With PBE0, we obtain for K3ScSi2O7 (P63/mmc) a static dielectric constant ε0 of 8.4. Calculations on Ag2MgGeO4 (Pmn21) with r2SCAN yield a density of 5.71 g/cm^3, a decomposition energy ΔEd (compound minus competing phases) of 53 meV/atom and a cohesive energy of 4.31 eV/atom.